Computed values

- FePt(001) (P4/mmm)/Ba₂PdF₆(100) (Cmce) Schottky contact: r²SCAN+rVV10 with HSE06 band edges (remark: this method failed a lab check: a barrier's change between two metals on one substrate) Schottky barrier Φ_n 1.78 eV, Schottky barrier Φ_p 2.25 eV
- AlGaN (50% Al)/In₀.₂₅Al₀.₆₂₅Ga₀.₁₂₅N heterojunction, pseudomorphic on GaN(0001): HSE06 + SOC CBO (In₀.₂₅Al₀.₆₂₅Ga₀.₁₂₅N − Al₀.₅Ga₀.₅N) -0.593 eV, calculated band gap of Al₀.₅Ga₀.₅N 4.12 eV, calculated band gap of In₀.₂₅Al₀.₆₂₅Ga₀.₁₂₅N 3.34 eV
- a-Al₀.₉La₀.₁O₁.₅/4H-SiC gate stack: r²SCAN with hybrid band edges (remark: a learned potential made the glass; this method failed a lab check: barrier for electrons) CBO (Al₀.₉La₀.₁O₁.₅ − 4H-SiC) 1.27 eV
- a-SiO₁.₇₁N₀.₁₉/GaN gate stack: r²SCAN with hybrid band edges (remark: a learned potential made the glass; this method failed a lab check: barrier for electrons) CBO (SiO1.71N0.19 − GaN) 3.85 eV
- Hg₀.₂₅Mg₀.₇₅S₀.₈₇₅Te₀.₁₂₅/GaAs₀.₂₅P₀.₃₇₅Sb₀.₃₇₅ heterojunction, pseudomorphic on InP(110): HSE06 + SOC VBO (Hg₀.₂₅Mg₀.₇₅S₀.₈₇₅Te₀.₁₂₅ − GaAs₀.₂₅P₀.₃₇₅Sb₀.₃₇₅) -1.44 eV, calculated band gap of Hg₀.₂₅Mg₀.₇₅S₀.₈₇₅Te₀.₁₂₅ 2.18 eV, calculated band gap of GaAs₀.₂₅P₀.₃₇₅Sb₀.₃₇₅ 0.711 eV
- I4/mcm CuAl2(101) on P42/mnm MgF2(100): r²SCAN+rVV10 shortest interatomic distance across the interface 1.84 Å, interfacial dipole shift 0.380 eV
- Sr(101̄1) (P6₃/mmc) deposited on MgMoO₄(110) (C2/m): r²SCAN+rVV10 shortest interatomic distance across the interface 2.32 Å, interfacial dipole shift -0.850 eV
- Mg(0001) (P6₃/mmc)/BP(110) (F4̄3m) Schottky contact: r²SCAN+rVV10 with HSE06 band edges (remark: this method failed a lab check: a barrier's change between two metals on one substrate) Schottky barrier Φ_n 1.33 eV, Schottky barrier Φ_p 0.620 eV
- Ba₃Lu₄O₉ (R32, #155), (011̄2) surface: r²SCAN (remark: perhaps lowered by a distortion) surface energy γ 0.93 J m⁻²
- R-3m PtCoO2(0001) on P63/mmc BN(0001): r²SCAN+rVV10 (remark: this method failed a lab check: work of separation) interface separation energy 1.26 J m⁻²
- MnGa(110) (P4/mmm) deposited on Li₃N(101̄0) (P6/mmm): r²SCAN+rVV10 (remark: this method failed a lab check: work of separation) interface separation energy 1.47 J m⁻²
- CaSnO₃/SrTi₀.₅Ge₀.₅O₃ heterojunction, pseudomorphic on SrTiO₃(001): a dielectric-dependent hybrid + SOC (remark: this method failed a lab check: barrier for electrons) CBO (SrTi₀.₅Ge₀.₅O₃ − CaSnO₃) 0.236 eV